Calculated properties

compound & space group & system & method & remark & result \\
\hline
ordered Sn$_{0.5}$Ge$_{0.5}$O$_{2}$ & I4$_{1}$md & point defect $\mathrm{V_{Sn}}$ & r2SCAN with HSE06 band edges & - & (2+/+) CTL above the VBM 1.07 eV; (2+/+) CTL below the CBM 1.99 eV \\
delafossite silver gallium oxide & R$\bar{3}$m & point defect $\mathrm{C_{O}}$ & r2SCAN with HSE06 band edges & further charges may be stable & (4+/3+) CTL above the VBM 0.43 eV; (3+/2+) CTL above the VBM 0.72 eV; (3+/2+) CTL below the CBM 1.30 eV; (2+/+) CTL above the VBM 0.78 eV; (2+/+) CTL below the CBM 1.24 eV \\
ordered Hf$_{0.5}$Zr$_{0.5}$O$_{2}$ & Cmmm & point defect $\mathrm{W_{Zr}}$ & r2SCAN with HSE06 band edges & further charges may be stable & (2+/+) CTL above the VBM 3.21 eV; (2+/+) CTL below the CBM 2.08 eV; (+/0) CTL above the VBM 3.69 eV; (+/0) CTL below the CBM 1.61 eV; (0/-) CTL above the VBM 4.12 eV; (0/-) CTL below the CBM 1.17 eV \\
ZnIn$_{2}$SnP$_{4}$ & I$\bar{4}$2m & point defect $\mathrm{Fe_{Sn}}$ & DFT-HSE06 & - & (-/2-) CTL above the VBM 1.07 eV; (-/2-) CTL below the CBM 0.39 eV \\
tungsten trioxide (WO$_{3}$) & P$\bar{4}$2$_{1}$m & point defect $\mathrm{O_{i}}$ & DFT-HSE06 & The perfect crystal gains by a distortion that a defect or a carrier set off in another calculation, so it is probably unstable at 0 K, and these numbers are for the undistorted form & (2+/+) CTL above the VBM 1.25 eV; (2+/+) CTL below the CBM 1.22 eV \\
BaGa(BO$_{3}$)F$_{2}$ & P6$_{3}$/m & point defect $\mathrm{O_{F}}$ & r2SCAN with HSE06 band edges & - & (2+/+) CTL above the VBM 0.44 eV \\
Ca$_{2}$LaNbO$_{6}$ & Pc & point defect $\mathrm{V_{Ca}}$, site 2a at 0.23 0.25 0.75 & r2SCAN with HSE06 band edges & further charges may be stable & (-/2-) CTL above the VBM 1.19 eV; (-/2-) CTL below the CBM 3.91 eV \\
Bi3SbTe6 & R-3m & Sb vacancy & DFT-HSE06 & - & (+/3-) CTL above the VBM 0.29 eV \\
rhombohedral lanthanum aluminate & R$\bar{3}$c & $\mathrm{Mg_{Al}}$-$\mathrm{N_{O}}$ & PBE0 & - & (4+/3+) CTL above the VBM 0.50 eV; (3+/2+) CTL above the VBM 1.62 eV; (-/2-) CTL above the VBM 2.63 eV \\
zincblende gallium arsenide & - & $\mathrm{Ga_{As}}$-$\mathrm{Se_{As}}$ & DFT-HSE06 & - & (+/0) CTL above the VBM 0.21 eV; (+/0) CTL below the CBM 1.14 eV; (0/-) CTL above the VBM 0.48 eV; (0/-) CTL below the CBM 0.87 eV \\
C$_{16}$H$_{17}$N$_{3}$O$_{4}$ & P$\bar{1}$ & point defect $\mathrm{V_{H}}$, site 2i at 0.19 0.44 0.7 & DFT-HSE06 & - & (+/0) CTL above the VBM 0.84 eV; (+/0) CTL below the CBM 1.76 eV \\
a-AlSiO (atomic ratio Al:Si:O = 25:12.5:62.5) & - & point defect $\mathrm{Cr_{Si}}$, mean over sites & DFT-HSE06 & this method failed its lab check; a learned potential made the glass; HSE06 spreads holes too much in silica; the carrier often lies away from the defect & (2+/+) CTL above the VBM 0.14 eV \\
TbPtSb & F$\bar{4}$3m & point defect $\mathrm{V_{Sb}}$ & DFT-HSE06 & 4f levels left out & (+/0) CTL above the VBM 0.23 eV; (+/0) CTL below the CBM 0.58 eV; (0/-) CTL above the VBM 0.47 eV; (0/-) CTL below the CBM 0.35 eV \\
KNaNdTaO$_{5}$ & P4/nmm & point defect $\mathrm{W_{Ta}}$ & r2SCAN with HSE06 band edges & 4f levels left out & (+/0) CTL above the VBM 3.98 eV; (+/0) CTL below the CBM 0.99 eV; (0/-) CTL above the VBM 4.90 eV; (0/-) CTL below the CBM 0.07 eV \\
K$_{4}$B$_{10}$O$_{15}$(OH)$_{4}$ & C2/c & point defect $\mathrm{V_{H}}$, site 8f at 0.17 0.09 0.85 & r2SCAN with HSE06 band edges & - & (+/0) CTL above the VBM 1.07 eV; (+/0) CTL below the CBM 5.94 eV; (0/-) CTL above the VBM 2.02 eV; (0/-) CTL below the CBM 4.99 eV \\
CuAlSnSe$_{4}$ & I$\bar{4}$ & point defect $\mathrm{V_{Al}}$ & DFT-HSE06 & - & (+/-) CTL above the VBM 0.48 eV; (+/-) CTL below the CBM 1.11 eV; (-/2-) CTL above the VBM 1.11 eV; (-/2-) CTL below the CBM 0.47 eV \\